gas-phase dissociative electron attachment e⁻ + InMe2(dmp) → InMe2 + dmp⁻, dmp: 3-dimethylaminopropyl; r2SCAN-D4//ωB97X-D3(BJ) (remark: not checked against measurements); reaction threshold energy from thermochemistry at 0 K 3.07 eV
shorted metal-ferroelectric-metal structure of Pca2_1 HfO<sub>2</sub>(001) with O-terminated IrO<sub>2</sub>(100) as top and bottom electrodes, 8 cation planes thick, rutile IrO2 strained to fit the film, abrupt single-domain model, polarization counted from cubic fluorite; RPBE on r2SCAN+rVV10 geometries (remark: the same calculation in HSE06 missed its lab check; the electrode is strained by up to 5.1%; the film became distorted at an interface); electron SBH at the interface on the tail side of the polarization vector 3.60 eV; electron Schottky barrier height with polarization pointing toward the interface 1.82 eV; Φ<sub>p</sub> (P pointing away from the interface) 0.93 eV; p-type Schottky barrier with polarisation pointing towards the interface 2.72 eV